{"compound": "orthorhombic Nb3As2P", "space_group": "Imm2", "system": "As_P[0], 36-atom host supercell", "method": "DFT (r2SCAN)", "mean outward NN displacement Δr around the defect [angstrom]": 0.044, "largest atomic shift in the host crystal [angstrom]": 0.048}